Computed values

compound  symmetry  case  theory  remark  result
BiIn$_{4}$Sb$_{3}$  I4mm  -  r²SCAN  -  lowest optical phonon at the zone centre (negative if imaginary) 33.08 cm⁻¹
K2RuO2F  P-3m1  -  r²SCAN  -  lowest optical phonon at the zone centre (negative if imaginary) 102.9 cm⁻¹
In2Al2P3As  R3m  +1% uniaxial strain along [0001]  r²SCAN  -  lowest optical phonon at the zone centre (negative if imaginary) 44.86 cm⁻¹; mean electronic relative permittivity 8.756; long-wavelength refractive index (mean over directions) 2.959
Ge$_{4}$S$_{7}$Te  R3m  -  PET-MAD-S 1.6 (machine-learned potential)  -  lowest optical phonon at the zone centre (negative if imaginary) 72.96 cm⁻¹
BiAlScLiO$_{6}$  R3  under uniaxial strain of +3% in the [1$\bar{1}$00] direction, other dimensions fixed  r²SCAN  -  lowest optical phonon at the zone centre (negative if imaginary) 166.2 cm⁻¹; mean electronic relative permittivity 4.651; long-wavelength refractive index (mean over directions) 2.157
trimanganese silicide  P6$_{3}$/mmc  -  r²SCAN  not the ground state; doubtful  lowest optical phonon at the zone centre (negative if imaginary) 120.8 cm⁻¹
VZnF$_{6}$  P312  in the unit cell of ZnNbF$_{6}$  GGA-PBEsol  -  lowest optical phonon at the zone centre (negative if imaginary) -386.8 cm⁻¹
MgCd5S6  R3  -  r²SCAN  -  lowest optical phonon at the zone centre (negative if imaginary) 44.99 cm⁻¹; mean electronic relative permittivity 5.056; long-wavelength refractive index (mean over directions) 2.248
BaAuNaTeSe  P2  -  GGA-PBEsol  -  lowest optical phonon at the zone centre (negative if imaginary) 35.04 cm⁻¹; mean electronic relative permittivity 6.288; long-wavelength refractive index (mean over directions) 2.508
Sc$_{3}$AsS$_{2}$  Immm  -  HSEsol  -  lowest optical phonon at the zone centre (negative if imaginary) 126.2 cm⁻¹
AgCuTi  I4mm  -  GGA-PBEsol  -  lowest optical phonon at the zone centre (negative if imaginary) 171.7 cm⁻¹
V3Ni2  I4/mmm  +2% uniaxial strain along [001], other dimensions held  MEAM (force field)  -  lowest optical phonon at the zone centre (negative if imaginary) 82.47 cm⁻¹